Computed values

When gaseous Ir(hfac)(cod) (name: (1,5-cyclooctadiene)(hexafluoroacetylacetonato)iridium) is calculated with G0W0@ωB97X-D3(BJ)//ωB97X-D3(BJ) (remark: not checked against measurements), the binding energy of occupied level 37, counted from the highest, with levels of like energy grouped is 22.4 eV, the binding energy of occupied level 38, counted from the highest, with levels of like energy grouped is 23.8 eV, the binding energy of occupied level 39, counted from the highest, with levels of like energy grouped is 24.5 eV, the binding energy of occupied level 40, counted from the highest, with levels of like energy grouped is 24.6 eV, the binding energy of occupied level 41, counted from the highest, with levels of like energy grouped is 25.6 eV and the binding energy of occupied level 42, counted from the highest, with levels of like energy grouped is 26.1 eV.